| Crystal | System | Method | Remark | per-cell infrared absorption intensity for light polarized normal to the surface [km/mol] |
|---|---|---|---|---|
| otherwise H-covered Si(110) | band of the scissor of SiH2 bonded to two Si (one mode per cell) at the reacting site before the step Si2H5* → SiH* + SiH4(g) (at two bonded surface atoms (Si-Si2H5 and Si-H)), 1.3 nm² cell | PBEsol | not checked against measurements | 6.1 |